Relaxed structures from a DFT study of Y on Ga's site in Ga7AlAs8 (F-43m)

They can include metastable forms and reference structures, such as a clean host or a free molecule. Learned potentials proposed many of the starting structures, and made any amorphous part.

A periodic cell (Al4As32Ga27Y), relaxed in r2SCAN with forces of up to 0.10 eV/Å left:
64
Lattice="0 11.3396 0 -11.3396 0 0 0 0 11.3396" pbc="T T T"
Y -0.095 11.243 0.09
As -7.079 1.424 1.412
As -9.917 4.261 1.412
As -4.278 4.289 1.419
As -7.051 7.062 1.419
As -1.412 7.096 1.406
As -4.244 9.927 1.406
As -1.578 1.613 1.573
As -9.726 9.762 1.574
Ga -5.668 2.841 2.829
Ga -8.499 5.671 2.829
Ga -2.832 5.686 2.829
Ga -5.654 8.508 2.829
Ga -8.441 0.009 2.884
Ga -2.888 0.021 2.879
Ga -11.332 2.899 2.884
Ga -11.318 8.454 2.88
As -7.086 4.254 4.248
As -1.412 9.929 4.237
As -9.923 1.417 4.251
As -4.289 1.426 4.285
As -1.422 4.288 4.275
As -9.913 7.051 4.285
As -4.255 7.084 4.252
As -7.052 9.918 4.275
Ga -2.832 8.508 5.648
Ga -5.682 0.003 5.679
Ga -8.503 2.837 5.663
Ga -2.833 2.841 5.665
Ga -11.336 5.658 5.678
Al -5.673 5.667 5.668
Ga -8.499 8.507 5.665
Al -0.002 11.338 5.666
As -1.422 7.062 7.047
As -4.278 9.917 7.048
As -7.08 1.423 7.076
As -1.415 1.423 7.076
As -9.916 4.26 7.076
As -4.253 4.254 7.081
As -7.085 7.088 7.081
As -9.917 9.924 7.075
Ga -2.889 0.008 8.437
Ga -11.331 8.451 8.437
Ga -8.483 0.011 8.479
Ga -5.667 2.837 8.498
Ga -11.329 2.857 8.478
Ga -8.502 5.673 8.499
Ga -2.833 5.671 8.494
Ga -5.669 8.506 8.494
As -1.579 9.761 9.722
As -9.846 1.494 9.842
As -4.256 1.416 9.92
As -7.079 4.26 9.912
As -1.416 4.26 9.912
As -4.29 7.049 9.909
As -9.923 7.085 9.919
As -7.08 9.924 9.912
Al -5.671 -0.001 11.337
Ga -8.483 2.858 11.324
Ga -2.889 2.899 11.327
Ga -5.683 5.657 11.334
Al -0.001 5.669 11.336
Ga -8.441 8.451 11.327
Ga -2.886 8.452 11.312

A periodic cell (Al4As32Ga27Y), relaxed in r2SCAN with forces of up to 0.11 eV/Å left:
64
Lattice="0 11.3396 0 -11.3396 0 0 0 0 11.3396" pbc="T T T"
As -1.569 1.268 1.228
As -9.824 4.35 1.32
As -7.075 1.422 1.406
As -4.245 4.26 1.407
As -7.072 7.104 1.408
As -1.411 7.093 1.408
As -9.914 9.929 1.408
As -4.284 9.892 1.404
Ga -5.664 2.842 2.826
Ga -8.474 5.703 2.822
Ga -2.884 5.739 2.83
Ga -11.335 8.512 2.826
Ga -5.67 8.496 2.831
Ga -8.438 11.295 2.825
Ga -2.88 11.294 2.81
Y -0.051 2.752 2.912
As -4.243 1.425 4.242
As -7.075 4.263 4.246
As -9.917 7.098 4.248
As -1.407 9.937 4.244
As -4.281 7.116 4.263
As -7.05 9.898 4.252
As -9.729 1.244 4.424
As -1.564 4.439 4.396
Ga -5.656 0.005 5.661
Ga -8.438 2.843 5.712
Ga -2.877 2.858 5.71
Ga -11.336 5.734 5.716
Al -5.671 5.673 5.673
Ga -8.497 8.51 5.667
Ga -2.83 8.52 5.658
Al -11.313 11.287 5.721
As -7.05 1.415 7.108
As -1.406 1.425 7.072
As -9.915 4.26 7.079
As -4.281 4.263 7.114
As -7.083 7.092 7.084
As -1.421 7.124 7.108
As -9.911 9.886 7.121
As -4.246 9.929 7.08
Ga -8.497 0.001 8.497
Ga -2.829 0.01 8.489
Ga -11.334 2.841 8.497
Ga -5.671 2.838 8.509
Ga -8.5 5.679 8.503
Ga -2.831 5.676 8.498
Ga -11.331 8.494 8.513
Ga -5.664 8.51 8.498
As -9.915 1.419 9.911
As -4.283 1.407 9.889
As -7.071 4.261 9.906
As -1.413 4.261 9.913
As -9.92 7.093 9.913
As -4.249 7.091 9.919
As -7.083 9.924 9.915
As -1.421 9.898 9.883
Ga -8.474 2.847 11.306
Ga -2.885 2.838 11.268
Al -11.324 5.69 11.317
Ga -5.668 5.676 11.334
Ga -8.501 8.505 11.327
Ga -2.83 8.509 11.334
Ga -11.336 11.291 11.273
Al -5.671 11.336 11.334

A periodic cell (Al8As64Ga55Y), relaxed in r2SCAN:
128
Lattice="-11.3396 0 11.3396 0 11.3396 11.3396 -11.3396 11.3396 0" pbc="T T T"
As -1.552 1.28 1.281
As -4.256 4.252 1.418
As -7.087 7.087 1.414
As -9.922 9.915 1.415
Ga -2.883 5.717 2.842
Ga -8.462 11.297 2.834
Y -11.334 14.173 2.847
As -4.257 1.416 4.254
As -7.089 4.254 4.253
As -9.922 7.086 4.253
As -4.285 7.112 4.258
As -12.759 9.921 4.252
As -7.068 9.898 4.254
As -1.564 4.398 4.398
As -9.777 12.609 4.398
Ga -2.882 2.84 5.716
Ga -11.34 5.67 5.67
Al -5.677 5.669 5.671
Ga -0.007 5.715 5.716
Ga -8.507 8.501 5.675
Al -11.334 11.302 5.705
Ga -5.668 11.338 5.669
Ga -8.461 14.172 5.712
As -7.09 1.416 7.086
As -9.923 4.251 7.088
As -4.283 4.255 7.111
As -12.759 7.084 7.089
As -7.088 7.083 7.086
As -1.423 7.113 7.114
As -15.591 9.922 7.086
As -9.927 9.902 7.107
As -4.256 9.921 7.088
As -12.758 12.756 7.084
As -7.066 12.752 7.112
As -9.924 15.592 7.091
Ga -8.508 5.671 8.504
Ga -2.839 5.667 8.508
Ga -17.01 8.504 8.504
Ga -11.341 8.503 8.504
Ga -5.676 8.502 8.505
Ga -14.173 11.34 8.506
Ga -8.507 11.332 8.507
Ga -17.01 14.168 8.507
Ga -11.345 14.173 8.507
As -9.924 1.415 9.919
As -7.068 4.25 9.9
As -12.756 4.251 9.925
As -15.591 7.086 9.922
As -9.926 7.107 9.902
As -4.257 7.084 9.924
As -18.425 9.925 9.921
As -12.758 9.92 9.923
As -7.089 9.921 9.924
As -1.422 9.899 9.899
As -15.593 12.753 9.925
As -9.922 12.756 9.922
As -4.281 12.751 9.901
As -12.758 15.595 9.923
As -7.089 15.593 9.921
As -9.923 18.425 9.923
Al -11.332 5.705 11.302
Ga -5.672 5.667 11.34
Ga -14.174 8.503 11.342
Ga -8.508 8.504 11.337
Ga -2.84 8.501 11.34
Al -17.006 11.336 11.339
Ga -11.34 11.338 11.338
Al -5.676 11.336 11.339
Ga -0.005 11.296 11.299
Ga -19.805 14.172 11.3
Ga -14.175 14.174 11.336
Ga -8.505 14.175 11.34
Ga -2.878 14.166 11.297
Al -11.34 17.01 11.338
Ga -5.671 17.009 11.337
As -9.782 4.393 12.613
As -12.756 7.081 12.757
As -7.066 7.109 12.757
As -15.591 9.923 12.754
As -9.923 9.92 12.757
As -4.279 9.9 12.755
As -18.421 12.753 12.753
As -12.756 12.756 12.756
As -7.087 12.755 12.753
As -15.592 15.592 12.756
As -9.924 15.595 12.754
As -12.758 18.425 12.752
Ga -8.464 5.708 14.172
Ga -17.009 8.507 14.169
Ga -11.345 8.505 14.174
Ga -14.175 11.337 14.173
Ga -8.507 11.342 14.173
Ga -2.878 11.296 14.168
Ga -17.009 14.173 14.174
Ga -11.338 14.176 14.173
Ga -5.676 14.174 14.174
Ga -14.175 17.013 14.174
Ga -8.505 17.008 14.172
Ga -17.009 19.843 14.18
Ga -11.344 19.841 14.174
As -9.926 7.087 15.592
As -12.758 9.924 15.592
As -7.092 9.922 15.592
As -15.593 12.755 15.593
As -9.926 12.756 15.593
As -18.423 15.593 15.593
As -12.758 15.593 15.592
As -15.595 18.423 15.596
Ga -14.177 8.509 17.007
Ga -8.507 8.505 17.011
Al -11.342 11.339 17.008
Ga -5.674 11.337 17.009
Ga -14.176 14.175 17.011
Ga -8.506 14.174 17.006
Al -17.008 17.008 17.01
Ga -14.174 19.841 17.008
As -9.924 9.925 18.422
As -12.757 12.754 18.424
As -15.592 15.594 18.425
As -18.424 18.426 18.423
Ga -14.177 11.341 19.84
Ga -8.506 11.336 19.841
Ga -17.007 14.179 19.843
Ga -11.344 14.174 19.843
Ga -19.843 17.014 19.843
Ga -14.174 17.004 19.845
Ga -22.673 19.847 19.844
Ga -19.842 19.842 22.673

A periodic cell (Al4As32Ga27Y), relaxed in HSE06 with forces of up to 0.13 eV/Å left:
64
Lattice="0 11.3396 0 -11.3396 0 0 0 0 11.3396" pbc="T T T"
Al -5.67 11.336 0
As -1.553 1.284 1.242
As -9.835 4.341 1.326
As -7.079 1.425 1.406
As -4.246 4.258 1.411
As -7.073 7.102 1.406
As -1.41 7.096 1.408
As -9.917 9.927 1.409
As -4.28 9.893 1.408
Ga -5.665 2.841 2.827
Ga -8.477 5.698 2.816
Ga -2.875 5.731 2.827
Ga -11.333 8.509 2.829
Ga -5.673 8.494 2.831
Ga -8.447 11.3 2.824
Ga -2.875 11.302 2.807
Y -0.046 2.758 2.905
As -4.241 1.427 4.242
As -7.079 4.263 4.243
As -9.912 7.093 4.246
As -1.407 9.939 4.239
As -4.276 7.111 4.258
As -7.055 9.902 4.251
As -9.747 1.256 4.412
As -1.55 4.423 4.382
Ga -5.657 0.009 5.661
Ga -8.448 2.845 5.706
Ga -2.874 2.86 5.707
Ga -11.333 5.726 5.709
Al -5.67 5.669 5.67
Ga -8.499 8.509 5.668
Ga -2.826 8.518 5.656
Al -11.318 11.29 5.716
As -7.057 1.419 7.106
As -1.406 1.427 7.068
As -9.916 4.259 7.082
As -4.281 4.26 7.114
As -7.08 7.089 7.082
As -1.418 7.119 7.105
As -9.917 9.889 7.119
As -4.244 9.928 7.078
Ga -8.5 0.001 8.499
Ga -2.827 0.012 8.488
Ga -11.334 2.84 8.497
Ga -5.671 2.835 8.514
Ga -8.503 5.681 8.504
Ga -2.83 5.674 8.5
Ga -11.331 8.491 8.517
Ga -5.665 8.511 8.497
As -9.913 1.424 9.914
As -4.276 1.408 9.898
As -7.073 4.261 9.903
As -1.408 4.26 9.914
As -9.926 7.088 9.921
As -4.252 7.089 9.917
As -7.082 9.926 9.919
As -1.418 9.903 9.888
Ga -2.877 2.843 11.277
Ga -8.476 2.852 11.309
Al -11.329 5.685 11.325
Ga -5.668 5.672 11.334
Ga -8.503 8.504 11.329
Ga -2.831 8.507 11.331
Ga -11.333 11.299 11.28

A periodic cell (Al4As32Ga27Y), relaxed in DD-RSH-CAM:
64
Lattice="0 11.3396 0 -11.3396 0 0 0 0 11.3396" pbc="T T T"
As -1.556 1.281 1.237
As -9.839 4.343 1.325
As -7.076 1.423 1.402
As -4.245 4.259 1.41
As -7.073 7.103 1.404
As -1.407 7.093 1.403
As -9.916 9.927 1.409
As -4.284 9.896 1.403
Ga -5.664 2.841 2.827
Ga -8.477 5.7 2.817
Ga -2.879 5.734 2.824
Ga -11.334 8.51 2.828
Ga -5.672 8.493 2.832
Ga -8.444 11.298 2.822
Ga -2.876 11.299 2.809
Y -0.047 2.752 2.913
As -4.239 1.427 4.241
As -7.076 4.266 4.245
As -9.913 7.095 4.245
As -1.403 9.942 4.243
As -4.281 7.108 4.266
As -7.053 9.901 4.253
As -9.744 1.247 4.422
As -1.554 4.429 4.385
Ga -5.654 0.007 5.66
Ga -8.444 2.847 5.71
Ga -2.874 2.859 5.707
Ga -11.331 5.729 5.712
Al -5.673 5.669 5.673
Ga -8.499 8.509 5.667
Ga -2.828 8.52 5.656
Al -11.319 11.287 5.721
As -7.054 1.415 7.106
As -1.402 1.425 7.066
As -9.916 4.26 7.081
As -4.284 4.264 7.111
As -7.079 7.089 7.08
As -1.421 7.121 7.105
As -9.917 9.889 7.119
As -4.245 9.929 7.079
Ga -8.499 0.001 8.499
Ga -2.828 0.012 8.487
Ga -11.334 2.84 8.498
Ga -5.672 2.836 8.514
Ga -8.502 5.68 8.502
Ga -2.832 5.675 8.499
Ga -11.332 8.489 8.518
Ga -5.663 8.51 8.498
As -9.913 1.423 9.913
As -4.282 1.402 9.9
As -7.072 4.263 9.905
As -1.407 4.265 9.915
As -9.925 7.086 9.922
As -4.25 7.09 9.917
As -7.079 9.928 9.919
As -1.421 9.902 9.886
Ga -2.88 2.845 11.273
Ga -8.476 2.851 11.307
Al -11.329 5.686 11.322
Ga -5.666 5.674 11.334
Ga -8.502 8.506 11.328
Ga -2.832 8.508 11.332
Ga -11.331 11.296 11.278
Al -5.674 11.335 11.338
